First-principles data

r2SCAN meta-GGA predicts that Nb5Mn4Ru (space group P4/mmm) (+3% biaxial strain in the (001) plane, other dimensions held) has a direction-averaged in-plane stress σ$_{ip}$ (positive for tension) of 14.67 GPa.

r2SCAN meta-GGA gives Bi2 O6 Te1 (space group Cmce, No. 64) (-3% biaxial strain parallel to (100), zero out-of-plane strain) a direction-averaged in-plane stress σ$_{ip}$ (positive for tension) of -10.20 GPa.